## β-Ga2O3 (C2/m) with Re on 8.33% of the Ga sites (3.2×10²¹ cm⁻³), periodic array of neutral dopants, site beside 6 O, at the undoped r2SCAN lattice, no spin-orbit coupling
LAK on r2SCAN geometries results
remark: not checked against measurements; dopant states pin the Fermi level, so the carrier count is an estimate
band centre of the lowest spin-minority Re d band within the conduction band, measured from the valence band maximum: 3.97 eV
bottom of the lowest Re d level in the minority-spin channel of the conduction band, relative to the valence band maximum: 3.61 eV
minority-spin lowest Re d band top in the conduction band, referenced to the valence band maximum: 4.08 eV
occupation of the lowest minority-spin Re d level in the conduction band: 90 %
Re site-projected fraction of the lowest minority-channel Re d-like CB state: 81 %